Simulation summary

Sc2Cu2Ga3 (Cmcm, orthorhombic) | r²SCAN | ΔEf -0.5 eV per atom
RhGeO4 (I4_1md, tetragonal) | r²SCAN | ΔEf -1.4 eV per atom
Pm2MnCl8 (C2/m, monoclinic) | r2SCAN+U+rVV10 | ΔEf -2.4 eV per atom
Li2CuRhO4 (P2/m, monoclinic) | r2SCAN+U | ΔEf -1.4 eV per atom
CsH5I2O6F4 (P2_1/c, monoclinic) | r²SCAN | ΔEf -1.2 eV per atom
SrNi2In (Pmma) | r²SCAN | ΔEf -0.2 eV per atom
Gd2PCl2 (P-3m1, trigonal) | r2SCAN+rVV10 | ΔEf -2.3 eV per atom
TaNb2W3Mo6 (Immm) | r²SCAN | ΔEf -0.1 eV per atom
Ni3Cu3Zn2B (P-62m, hexagonal) | r²SCAN | ΔEf -0.1 eV per atom
TlCu3S3 (Pm-3n, cubic) | r²SCAN | ΔEf -0.3 eV per atom
Zr5Co2Au2 (Cmce) | r²SCAN | ΔEf -0.3 eV per atom
AgH2As3O9 (P-1, triclinic) | r²SCAN | ΔEf -1.1 eV per atom